First-principles data

Task: estimate the HSE06 on r2SCAN geometries result for a Zn atom (bonded to 4 O; 3.26 Å from the defect) at an O vacancy holding one H (charge +1; as H on metal; the missing O was bonded to 2 In and 2 Zn; nearest metals Zn at 2.0 Å, Zn at 2.1 Å, In at 2.1 Å, In at 2.4 Å and Zn at 3.4 Å) in indium zinc oxide (amorphous, 1 In per 2 Zn) (remark: such values missed their lab check; a learned potential made the glass).
Answer: electric quadrupole interaction constant C_Q(⁶⁷Zn) 22.8 MHz

Q: What does HSE06 on r2SCAN geometries give for a Zn atom (bonded to 4 O at 1.93 to 2.07 Å) in a-InGaZnO4 (low density, 5.24 g/cc) (defect-free, quenched sample 3) (remark: such values missed their lab check; a learned potential made the glass)?
A: The electric quadrupole interaction constant C_Q(⁶⁷Zn) is 20.0 MHz.

Task: estimate the r²SCAN result for a Zn atom (bonded to 4 O; to 5 O without the defect; 2.59 Å from the defect) at an O vacancy (charge 0; the missing O was bonded to 2 In and 2 Zn; nearest metals Zn at 1.5 Å, In at 1.9 Å, In at 2.4 Å, Zn at 2.6 Å and Zn at 3.0 Å) in indium zinc oxide (amorphous, 1 In per 3 Zn) (remark: such values missed their lab check; a learned potential made the glass; it may ionize in a larger cell; includes a lasting rearrangement of the glass).
Answer: electric quadrupole interaction constant C_Q(⁶⁷Zn) 21.9 MHz and EFG asymmetry parameter η 0.16

Task: estimate the r²SCAN result for a Zn atom (bonded to 4 O; 2.37 Å from the defect) at interstitial H (charge -1; as a hydroxyl; nearest metals Zn at 2.3 Å, Zn at 2.4 Å, Ga at 2.5 Å, Ga at 2.6 Å and In at 2.6 Å) in amorphous oxide with a metal composition of In:Ga:Zn = 3:1:1 (remark: such values missed their lab check; a learned potential made the glass; it may ionize in a larger cell; metals trap two of the electrons, and in HSE06 such forms are almost never as stable as charge +1).
Answer: electric quadrupole interaction constant C_Q(⁶⁷Zn) 32.9 MHz and EFG asymmetry parameter η 0.32

Task: estimate the HSE06 on r2SCAN geometries result for a Zn atom (bonded to 5 O; 4.00 Å from the defect) at an O vacancy (charge +2; the missing O was bonded to 1 In and 3 Zn; nearest metals Zn at 2.0 Å, In at 2.3 Å, Zn at 2.4 Å, Zn at 2.5 Å and In at 3.6 Å) in amorphous In-Ga-Zn oxide (In:Ga:Zn = 5:1:6) (remark: such values missed their lab check; a learned potential made the glass).
Answer: electric quadrupole interaction constant C_Q(⁶⁷Zn) 21.7 MHz

Task: estimate the r²SCAN result for a Zn atom (bonded to 4 O; 3.43 Å from the defect) at interstitial H (charge -1; as H on metal; nearest metals In at 1.8 Å, In at 2.0 Å, In at 2.8 Å, In at 3.0 Å and In at 3.4 Å) in amorphous oxide with a metal composition of In:Ga:Zn = 3:1:2 (remark: such values missed their lab check; a learned potential made the glass; usually not the lowest form at this charge; includes a lasting rearrangement of the glass).
Answer: electric quadrupole interaction constant C_Q(⁶⁷Zn) 13.1 MHz and EFG asymmetry parameter η 0.65

Task: estimate the r²SCAN result for a Zn atom (bonded to 4 O; 3.90 Å from the defect) (the lower in coupling of 2 such) at interstitial H (charge -1; as H on metal; nearest metals Zn at 1.6 Å, Zn at 1.7 Å, Zn at 2.4 Å, Zn at 2.6 Å and Zn at 3.1 Å) in indium zinc oxide (amorphous, 1 In per 5 Zn) (remark: such values missed their lab check; a learned potential made the glass; usually not the lowest form at this charge; the sign means little, as η is near 1).
Answer: electric quadrupole interaction constant C_Q(⁶⁷Zn) -17.0 MHz and EFG asymmetry parameter η 0.97

Task: estimate the LAK on r2SCAN geometries result for a Zn atom (bonded to 4 O; 3.75 Å from the defect) at interstitial H (charge -1; as H on metal; nearest metals Ga at 1.7 Å, Zn at 1.7 Å, In at 3.0 Å, Ga at 3.0 Å and In at 3.2 Å) in amorphous oxide with a metal composition of In:Ga:Zn = 2:2:1 (remark: such values missed their lab check; a learned potential made the glass; usually not the lowest form at this charge; includes a lasting rearrangement of the glass).
Answer: electric quadrupole interaction constant C_Q(⁶⁷Zn) 16.0 MHz

Task: estimate the r²SCAN result for a Zn atom (bonded to 4 O; to 5 O without the defect; 2.49 Å from the defect) at an O vacancy holding one H (charge +1; as H on metal; the missing O was bonded to 3 In and 1 Zn; nearest metals In at 2.0 Å, Zn at 2.5 Å, In at 2.6 Å, In at 2.8 Å and In at 3.0 Å) in indium zinc oxide (amorphous, 5 In per 1 Zn) (remark: such values missed their lab check; a learned potential made the glass).
Answer: electric quadrupole interaction constant C_Q(⁶⁷Zn) 36.1 MHz and EFG asymmetry parameter η 0.62

Task: estimate the HSE06 on r2SCAN geometries result for a Zn atom (bonded to 4 O; 2.22 Å from the defect) at an O vacancy (charge 0; the missing O was bonded to 2 In and 2 Zn; nearest metals In at 1.7 Å, Zn at 2.2 Å, In at 2.4 Å, Zn at 2.6 Å and Zn at 3.3 Å) in amorphous In-Zn oxide (In:Zn = 2:1) (remark: such values missed their lab check; a learned potential made the glass).
Answer: electric quadrupole interaction constant C_Q(⁶⁷Zn) 17.3 MHz

Task: estimate the r²SCAN result for a Zn atom (bonded to 4 O; 3.53 Å from the defect) at an O vacancy holding one H (charge +1; as H on metal; the missing O was bonded to 1 Ga and 2 Zn; nearest metals Ga at 1.9 Å, Zn at 2.0 Å, Zn at 2.3 Å, In at 3.0 Å and Ga at 3.4 Å) in amorphous oxide with a metal composition of In:Ga:Zn = 5:1:3 (remark: such values missed their lab check; a learned potential made the glass).
Answer: electric quadrupole interaction constant C_Q(⁶⁷Zn) 40.1 MHz and EFG asymmetry parameter η 0.41

Task: estimate the HSE06 on r2SCAN geometries result for a Zn atom (bonded to 4 O at 1.90 to 2.09 Å) in amorphous oxide with a metal composition of In:Ga:Zn = 1:1:2 (defect-free, quenched sample 5) (remark: such values missed their lab check; a learned potential made the glass).
Answer: electric quadrupole interaction constant C_Q(⁶⁷Zn) 23.3 MHz

Q: What does LAK on r2SCAN geometries give for a Zn atom (bonded to 4 O; 3.49 Å from the defect) at an O vacancy holding one H (charge -1; as H on metal; the missing O was bonded to 3 In; nearest metals In at 1.4 Å, In at 2.1 Å, In at 2.3 Å, Zn at 2.9 Å and Zn at 3.3 Å) in amorphous In-Ga-Zn oxide (In:Ga:Zn = 4:2:3) (remark: such values missed their lab check; a learned potential made the glass; it may ionize in a larger cell; metals trap two of the electrons, and in HSE06 such forms are almost never as stable as charge +1)?
A: The electric quadrupole interaction constant C_Q(⁶⁷Zn) is -29.8 MHz.

Q: What does LAK on r2SCAN geometries give for a Zn atom (bonded to 4 O; 3.66 Å from the defect) at an O vacancy holding one H (charge -1; as H on metal; the missing O was bonded to 2 Ga and 1 Zn; nearest metals Ga at 1.8 Å, Zn at 1.9 Å, Ga at 2.7 Å, Ga at 3.1 Å and Ga at 3.4 Å) in amorphous In-Ga-Zn oxide (In:Ga:Zn = 1:1:4) (remark: such values missed their lab check; a learned potential made the glass; it may ionize in a larger cell; metals trap two of the electrons, and in HSE06 such forms are almost never as stable as charge +1)?
A: The electric quadrupole interaction constant C_Q(⁶⁷Zn) is 23.1 MHz.

Task: estimate the HSE06 on r2SCAN geometries result for a Zn atom (bonded to 4 O; 3.12 Å from the defect) at an O vacancy (charge +2; the missing O was bonded to 1 Ga and 3 Zn; nearest metals Zn at 1.9 Å, Zn at 2.4 Å, Ga at 2.8 Å, Zn at 3.0 Å and Zn at 3.1 Å) in amorphous In-Ga-Zn oxide (In:Ga:Zn = 1:3:6) (remark: such values missed their lab check; a learned potential made the glass).
Answer: electric quadrupole interaction constant C_Q(⁶⁷Zn) 25.3 MHz

Task: estimate the HSE06 on r2SCAN geometries result for a Zn atom (bonded to 4 O; 2.98 Å from the defect) at interstitial H (charge -1; as H on metal; nearest metals Ga at 1.7 Å, Ga at 1.8 Å, In at 2.7 Å, Zn at 3.0 Å and Ga at 3.3 Å) in amorphous In-Ga-Zn oxide (In:Ga:Zn = 2:1:2) (remark: such values missed their lab check; a learned potential made the glass; usually not the lowest form at this charge).
Answer: electric quadrupole interaction constant C_Q(⁶⁷Zn) -31.5 MHz

Task: estimate the HSE06 on r2SCAN geometries result for a Zn atom (bonded to 4 O; 2.24 Å from the defect) at interstitial H (charge +1; as a hydroxyl; nearest metals Zn at 2.2 Å, Zn at 2.4 Å, Ga at 2.4 Å, Zn at 2.5 Å and Zn at 2.5 Å) in amorphous oxide with a metal composition of In:Ga:Zn = 1:3:2 (remark: such values missed their lab check; a learned potential made the glass).
Answer: electric quadrupole interaction constant C_Q(⁶⁷Zn) 36.3 MHz

Task: estimate the r²SCAN result for a Zn atom (bonded to 4 O at 1.96 to 2.05 Å) (the higher in coupling of 2 such) in amorphous oxide with a metal composition of In:Ga:Zn = 2:1:3 (defect-free, quenched sample 2) (remark: such values missed their lab check; a learned potential made the glass).
Answer: electric quadrupole interaction constant C_Q(⁶⁷Zn) 13.0 MHz and EFG asymmetry parameter η 0.60

Q: What does LAK on r2SCAN geometries give for a Zn atom (bonded to 4 O; 3.80 Å from the defect) at interstitial H (charge -1; as H on metal; nearest metals Zn at 1.6 Å, Zn at 1.7 Å, Zn at 3.2 Å, Zn at 3.2 Å and Zn at 3.2 Å) in gallium zinc oxide (amorphous, 1 Ga per 5 Zn) (remark: such values missed their lab check; a learned potential made the glass; usually not the lowest form at this charge)?
A: The electric quadrupole interaction constant C_Q(⁶⁷Zn) is 22.3 MHz.

Task: estimate the LAK on r2SCAN geometries result for a Zn atom (bonded to 4 O at 1.88 to 2.01 Å) in amorphous oxide with a metal composition of In:Ga:Zn = 2:1:1 (defect-free, quenched sample 4) (remark: such values missed their lab check; a learned potential made the glass).
Answer: electric quadrupole interaction constant C_Q(⁶⁷Zn) -24.4 MHz

Task: estimate the LAK on r2SCAN geometries result for a Zn atom (bonded to 4 O; 2.60 Å from the defect) at interstitial H (charge +1; as a hydroxyl; nearest metals Zn at 2.3 Å, Ga at 2.4 Å, Zn at 2.6 Å, Zn at 2.8 Å and Ga at 3.1 Å) in gallium zinc oxide (amorphous, 2 Ga per 1 Zn) (remark: such values missed their lab check; a learned potential made the glass; the sign means little, as η is near 1).
Answer: electric quadrupole interaction constant C_Q(⁶⁷Zn) 16.0 MHz